mBJ run on anatase-type ZrO2 in I41/amd finished: electron effective mass = 0.76 m₀